Compound & Space group & Theory & Result \\
\hline
La2Pd4InGa & P-3m1 & r2SCAN meta-GGA & nearest neighbours (Pd–Ga) 2.71 Å; nearest neighbours (Pd–In) 2.73 Å; nearest neighbours (La–Pd) 2.97 Å \\
AgSbSBr2 & Cmcm & r2SCAN+rVV10 & nearest neighbours (Ag–S) 2.52 Å; nearest neighbours (Sb–S) 2.57 Å; nearest neighbours (Sb–Br) 2.86 Å \\
Hf$_2$Rb$_5$F$_{13}$ & C2/m & r2SCAN meta-GGA & nearest neighbours (Hf–F) 2.04 Å; nearest neighbours (Rb–F) 2.69 Å \\
NaZnPO4 & P21/c & r2SCAN meta-GGA & nearest neighbours (P–O) 1.53 Å; nearest neighbours (Zn–O) 1.93 Å; nearest neighbours (Na–O) 2.28 Å \\
Ag$_3$Y$_3$Ge$_2$Si & P-62m & r2SCAN meta-GGA & nearest neighbours (Ag–Si) 2.72 Å; nearest neighbours (Ag–Ge) 2.74 Å; nearest neighbours (Y–Si) 2.96 Å \\
AlCrNbC & P6$_3$mc & r2SCAN meta-GGA & nearest neighbours (Cr–C) 2.00 Å; nearest neighbours (Nb–C) 2.19 Å; nearest neighbours (Cr–Al) 2.76 Å \\
Pt$_6$Ca$_2$As & C2/m & r2SCAN meta-GGA & nearest neighbours (Pt–As) 2.46 Å; nearest neighbours (Ca–Pt) 2.95 Å \\
IrY$_6$Se$_3$S$_2$ & C2/m & r2SCAN meta-GGA & nearest neighbours (Y–Ir) 2.72 Å; nearest neighbours (Y–S) 2.75 Å; nearest neighbours (Y–Se) 2.89 Å \\
Rb3TlO3 & P21/c & r2SCAN meta-GGA & nearest neighbours (Tl–O) 2.12 Å; nearest neighbours (Rb–O) 2.70 Å \\
CeUZn2Sb2O2 & P4mm & r2SCAN meta-GGA & nearest neighbours (U–O) 2.36 Å; nearest neighbours (Ce–O) 2.41 Å; nearest neighbours (Zn–Sb) 2.71 Å \\
Tl2PoBr6 & P21/c & r2SCAN+rVV10 & nearest neighbours (Po–Br) 2.77 Å; nearest neighbours (Tl–Br) 3.34 Å \\
Ra₂YCu₂CoO₇ & Pmmm & r2SCAN+U & nearest neighbours (Co–O) 1.80 Å; nearest neighbours (Cu–O) 1.95 Å; nearest neighbours (Y–O) 2.40 Å; nearest neighbours (Ra–O) 2.78 Å \\
ZnRhY$_2$ & P4/mmm & r2SCAN meta-GGA & nearest neighbours (Y–Rh) 2.97 Å; nearest neighbours (Y–Zn) 3.08 Å \\
CuMgCa$_4$ & F-43m & r2SCAN meta-GGA & nearest neighbours (Ca–Cu) 2.99 Å; nearest neighbours (Mg–Mg) 3.19 Å; nearest neighbours (Ca–Mg) 3.57 Å \\
Rh$_5$HfY$_4$ & P4/mmm & r2SCAN meta-GGA & nearest neighbours (Hf–Rh) 2.80 Å; nearest neighbours (Y–Rh) 2.92 Å \\
ZnIr$_2$LaCa & Imm2 & r2SCAN meta-GGA & nearest neighbours (Ir–Zn) 2.62 Å; nearest neighbours (La–Ir) 3.01 Å; nearest neighbours (Ca–Ir) 3.02 Å \\
TcSi & P2$_1$3 & r2SCAN meta-GGA & nearest neighbours (Tc–Si) 2.38 Å \\
AgSb & C2/m & r2SCAN meta-GGA & nearest neighbours (Sb–Sb) 2.91 Å; nearest neighbours (Ag–Sb) 2.92 Å \\
KGdP4O12 & P21 & r2SCAN meta-GGA & nearest neighbours (P–O) 1.48 Å; nearest neighbours (Gd–O) 2.32 Å; nearest neighbours (K–O) 2.76 Å \\
In$_3$MgSr$_3$ & C2/m & r2SCAN meta-GGA & nearest neighbours (Mg–In) 2.93 Å; nearest neighbours (In–In) 2.94 Å; nearest neighbours (Sr–In) 3.50 Å \\
Zr$_2$HfAs$_2$ & P4/mbm & r2SCAN meta-GGA & nearest neighbours (Zr–As) 2.73 Å; nearest neighbours (Hf–As) 2.77 Å \\
ordered La$_2$ZnIn$_{0.5}$Al$_{0.5}$ & R-3m & r2SCAN meta-GGA & nearest neighbours (La–Al) 3.24 Å; nearest neighbours (La–Zn) 3.24 Å; nearest neighbours (La–In) 3.35 Å \\
WYSr$_2$O$_6$ & P2$_1$/c & r2SCAN+U & nearest neighbours (W–O) 1.93 Å; nearest neighbours (Y–O) 2.22 Å; nearest neighbours (Sr–O) 2.51 Å \\
Ta$_2$AgLaO$_7$ & I-4m2 & r2SCAN meta-GGA & nearest neighbours (Ta–O) 1.79 Å; nearest neighbours (Ag–O) 2.35 Å; nearest neighbours (La–O) 2.67 Å \\